Simulation summary

formula & case & functional & remark & result \\
\hline
gaseous TaCpCl4 & name: tetrachloro(cyclopentadienyl)tantalum & B2GP-PLYP-D3(BJ)//ωB97X-D3(BJ) & not checked against measurements & ionization energy without geometry relaxation 9.86 eV; adiabatic IP 9.19 eV; electron affinity (vertical) 1.95 eV; AEA 2.21 eV; vertical detachment energy (VDE) of the anion 2.38 eV \\
gaseous AuCl2 & name: gold dichloride & r²SCAN-D4//ωB97X-D3(BJ) & not checked against measurements & ionization energy without geometry relaxation 10.44 eV; electron affinity (vertical) 3.96 eV; AEA 4.04 eV; vertical detachment energy (VDE) of the anion 4.20 eV \\